Computed values

HgZnS2 (Pna21), (010) surface, 7.9 Å film / HISS / theoretical smallest direct gap: 3.035 eV
weissbergite (TlSbS2) (P-1), (100) surface, 8.6 Å film / sX-LDA / theoretical smallest direct gap: 1.593 eV; vs experiment: bulk TlSbS2 (P-1): smallest direct gap = 1.69 eV (300 K, reflectivity)
BaSO4 (Pnma), (100) surface, 8.8 Å film / r2SCAN+D3(BJ)-ATM / theoretical smallest direct gap: 5.526 eV
Cu2HgGeS3Se (Cm), (010) surface, 7.8 Å film / HISS / theoretical smallest direct gap: 2.514 eV